First-principles data

We ran HSE06 hybrid DFT on B substituting for N in CN [Pnnm] (1 in 16) and found that its lattice constant a is 3.911 Å, its lattice constant b is 5.297 Å, its lattice constant c is 2.379 Å, its mean distance from the doped site to its 3 nearest neighbours is 1.525 Å and its change in volume per atom is 1.570 %.